{"compound": "β-Si3N4(0001) with 6.0 NH2 and 6.0 NH per nm²", "system": "Br atom (bonded to Br) of intact adsorbed Br2, coverage 0.67 per nm²", "method": "r2SCAN ΔSCF on r2SCAN+rVV10 geometries", "remark": "not checked against measurements; less sure, as electrons probably drifted into a level that the hole pulls down", "BE(Br 3d5/2) − BE(Br 3d5/2, Br bonded to Br in Br2 gas) [eV]": -4.76, "final-state contribution to the Br 3d5/2 core-level shift relative to Br bonded to Br in gas-phase Br2 [eV]": -2.09}
{"compound": "bare RuAl(110)", "system": "Br atom (bonded to 2 Ru of the surface; one of 2 alike) of reacted Br2 (split into 2 × Br (on Ru)), coverage 1.00 per nm²", "method": "PBEsol ΔSCF on r2SCAN+rVV10 geometries", "remark": "not checked against measurements; other products may be lower", "change in Br 3d5/2 binding energy from that of Br bonded to Br in Br2 vapour, after adding the surface's pre-adsorption work function [eV]": -3.56}
{"compound": "amorphous Al2O3 with 7.2 OH groups/nm²", "system": "Br atom (bonded to Si; Br-Si 2.21 Å; one of 2 alike) of intact adsorbed SiBr4, surface concentration Γ = 0.90 nm⁻²", "method": "r2SCAN ΔSCF on r2SCAN+rVV10 geometries", "remark": "not checked against measurements; one small patch, and a learned potential made the glass; the surface is metastable, as it has a lower form; at best metastable, as a reacted form is lower", "Br 3d5/2 CLS vs. Si-bonded Br in gas-phase SiBr4 [eV]": -1.93, "initial-state contribution to the Br 3d5/2 core-level shift relative to Br bonded to Si in gas-phase SiBr4 [eV]": -1.14, "screening contribution to the Br 3d5/2 binding energy shift with respect to Br bound to Si in gaseous SiBr4 [eV]": -0.79}
{"compound": "hydroxylated m-HfO2(-111) slab with 2.3 singly coordinated and 2.3 bridge-bonded OH groups per nm² of surface", "system": "Br atom (in Br2Hf; bonded to Hf) of the adsorbed product of the step O-H* + O-HfBr3* → (O)2HfBr2* + HBr (earlier: HfBr4 binds at O-H and loses Br as HBr), surface concentration Γ = 0.76 nm⁻²", "method": "HSE06 ΔSCF on r2SCAN+rVV10 geometries", "remark": "not checked against measurements; the product may have lower forms", "Br 3d5/2 CLS vs. Hf-bonded Br in gas-phase HfBr4 [eV]": -2.28}
{"compound": "bare Mo(110)", "system": "Br atom (bonded to Hf, and to Mo of the surface; one of 2 alike) of intact adsorbed HfBr4, coverage 0.89 per nm²", "method": "RPBE ΔSCF on r2SCAN+rVV10 geometries", "remark": "not checked against measurements; partly dissociated, with a bond stretched by over 18%", "Br 3d5/2 XPS chemical shift referenced to Br bonded to Hf in the free HfBr4 molecule after addition of the adsorbate-free surface's work function [eV]": -2.08}
{"compound": "Ru(0001) fully covered with fcc-site H", "system": "Br atom (bonded to 3 Ru of the surface) of adsorbed atomic Br, surface concentration Γ = 0.99 nm⁻²", "method": "PBEsol ΔSCF on r2SCAN+rVV10 geometries", "remark": "not checked against measurements; a bond of the surface opens", "Br 3d5/2 XPS chemical shift referenced to Br bonded to H in the free HBr molecule after addition of the adsorbate-free surface's work function [eV]": -3.24}
{"compound": "pristine iridium (111) substrate", "system": "Br atom (bonded to 3 Ir of the surface; one of 2 alike) of reacted Br2 (split into 2 × Br (on Ir)), surface concentration Γ = 0.98 nm⁻²", "method": "r2SCAN ΔSCF on r2SCAN+rVV10 geometries", "remark": "not checked against measurements; other products may be lower", "change in Br 3d5/2 binding energy from that of Br bonded to Br in Br2 vapour, after adding the surface's pre-adsorption work function [eV]": -2.66, "initial-state (IS) contribution to the Br 3d5/2 core-electron binding energy (CEBE) shift from Br bound to another Br atom in gaseous Br2, corrected by adding the adsorbate-free substrate's work function [eV]": 0.98, "screening contribution to the Br 3d5/2 binding energy shift vs. Br bonded to Br in gaseous Br2 (adsorbate-free surface work function added) [eV]": -3.64}
{"compound": "pristine copper (111) substrate", "system": "Br atom (bonded to B, and to Cu of the surface; one of 3 alike) of intact adsorbed BBr3, surface concentration Γ = 1.14 nm⁻²", "method": "RPBE ΔSCF on r2SCAN+rVV10 geometries", "remark": "not checked against measurements; at best metastable, as a reacted form is lower", "Br 3d5/2 XPS chemical shift referenced to Br bonded to B in the free BBr3 molecule after addition of the adsorbate-free surface's work function [eV]": -2.61}
{"compound": "bare W(110)", "system": "Br atom (in Br4Hf; bonded to Hf, and to W of the surface; one of 2 alike) of reacted HfBr4 (split into Br2Hf (on W) and 2 × Br (on W)), coverage 0.88 per nm²", "method": "RPBE ΔSCF on r2SCAN+rVV10 geometries", "remark": "not checked against measurements; other products may be lower", "Br 3d5/2 XPS chemical shift referenced to Br bonded to Hf in the free HfBr4 molecule after addition of the adsorbate-free surface's work function [eV]": -1.90}
{"compound": "α-cristobalite SiO2(101) with 4.9 single silanols per nm²", "system": "Br atom (in Br2HHfS; bonded to Hf; one of 2 alike) of the adsorbed product of the step O-HfBr3* + H2S → O-HfBr2(SH)* + HBr (earlier: HfBr4 binds at O-H and loses Br as HBr), coverage 0.61 per nm²", "method": "HSE06 ΔSCF on r2SCAN+rVV10 geometries", "remark": "not checked against measurements; the product may have lower forms", "Br 3d5/2 CLS vs. Hf-bonded Br in gas-phase HfBr4 [eV]": -1.35}
{"compound": "bare NiSi(010), in the setting Pnma, whose b is the shortest axis", "system": "Br atom (bonded to Si of the surface) of adsorbed atomic Br, coverage 0.89 per nm²", "method": "r2SCAN ΔSCF on r2SCAN+rVV10 geometries", "remark": "not checked against measurements; the thin slab distorts; the surface is metastable, as it has a lower form", "Br 3d5/2 XPS chemical shift referenced to Br bonded to H in the free HBr molecule after addition of the adsorbate-free surface's work function [eV]": -3.80, "initial-state term of ΔE_B(Br 3d5/2) relative to Br attached to H in HBr gas, after adding the work function Φ of the adsorbate-free surface [eV]": -0.29, "screening term in ΔE_B(Br 3d5/2) relative to H-bound Br in HBr(g), with the adsorbate-free work function φ added to the Fermi-referenced E_B [eV]": -3.51}